Simulation summary

Al4TeSe2S in P3, -1% biaxial strain in the (0001) plane by PBE+D3(BJ) → calculated band gap 1.21 eV
orthorhombic Tl$_2$NCl in #31 by HSE06@PBE → calculated band gap 1.35 eV
monoclinic TaWC$_2$ in #12 by AM05 → calculated band gap 0.00 eV
GaAlPBi in Pmm2, on the lattice of GaAlPSb by HSE06 → calculated band gap 0.50 eV
monoclinic TaPt$_4$S$_{10}$ in #12, under biaxial strain of -2% in the (100) plane by vdW-DF-cx → calculated band gap 0.00 eV
BeO in P42/mnm, -2% biaxial strain in the (001) plane by GW (G0W0 from PBE) → calculated band gap 10.18 eV [experimental value: unstrained BeO (P63mc): band gap = 10.6 eV]
trigonal ordered CdS$_{0.5}$Se$_{0.5}$ in #156 by GW (G0W0 from PBEsol) → calculated band gap 1.47 eV
rhombohedral MoSTe in #160, under biaxial strain of -1.5% in the (0001) plane by LDA → calculated band gap 0.37 eV